Calculated properties

[r²SCAN] Fe6 Ni2 Pd1 Pt1 (space group P4mm, No. 99), (110) surface plane, 7.5 Å film: electronic density of states near the Fermi level (within about 0.2 eV) = 0.665 states/eV per atom, spin polarization ratio near the Fermi energy = -60.24 %, largest single-site spin moment (m_max) = 3.370 μB
[r2SCAN+rVV10] Cd6 Mg1 Se8 Zn1 (space group I4̄m2, No. 119), Sb replacing Se (next to 3 Cd and 1 Mg), 1 in 16 (remark: doubtful): substitutional energy = 2.7 eV